We ran PBEsol ΔSCF on r2SCAN+rVV10 geometries on a C atom (bonded to 2 H and 2 C; the higher in binding energy of 2 such) of intact adsorbed BuSH on dried amorphous SiO2, with strained, exposed Si and 1.4 free OH per nm² (coverage 0.69 per nm²) (remark: its lab check passed, but had no case like this; one small patch, and a learned potential made the glass; the surface is metastable, as it has a lower form) and found that its core-level C 1s binding energy (from the vacuum level of the adsorbate-free surface, calibrated to one measured line) is 291.19 eV. When a C atom (bonded to H, 2 C and Ru, and to 3 Ru of the surface) of intact adsorbed Ru(EtCp)2 on bare (0001)-oriented ruthenium surface (adsorbed at an areal density of 0.99/nm²) is calculated with PBEsol ΔSCF on r2SCAN+rVV10 geometries (remark: its lab check passed, but had no case like this; at best metastable, as a reacted form is lower), the core-level C 1s binding energy (from the Fermi level, calibrated to one measured line) is 285.70 eV. We ran HSE06 ΔSCF on r2SCAN+rVV10 geometries on a C atom (in C12H14Hf; bonded to 3 H and C; 2.4 Å above the adsorbate-free surface's top heavy atom) of the adsorbed product of the step O-H* + O-Hf(MeCp)2(OMe)* → (O)2Hf(MeCp)2* + MeOH (earlier: Hf(MeCp)2Me(OMe) binds at O-H and loses Me as CH4) on hydroxylated ($\bar{1}$11) surface of monoclinic HfO$_{2}$ with 2.3 terminal and 2.3 bridging OH groups per nm² (adsorbed at an areal density of 0.76/nm²) (remark: its lab check passed, but had no case like this; the product may have lower forms) and found that its core-level C 1s binding energy (from the vacuum level of the adsorbate-free surface, calibrated to one measured line) is 290.20 eV.